First-principles data

compound & case & functional & remark & adsorption energy (negative if bound) [eV] \\
\hline
CF$_{2}$ on an a-SiO$_{2}$ surface with an OH density of 4.1 nm⁻² & not dissociated, surface concentration 0.69E14 cm-2 & RPA+rSE@PBEsol//r²SCAN+rVV10 & not checked against measurements; one small patch, and a learned potential made the glass; the surface is metastable, as it has a lower form; at best metastable, as a reacted form is lower in r2SCAN+rVV10 & -0.46 \\